DFT results

tetragonal scandium aluminum nitride Sc3AlN4 (#123), +1.2% [110] uniaxial strain / HSEsol / computed smallest direct gap: 1.017 eV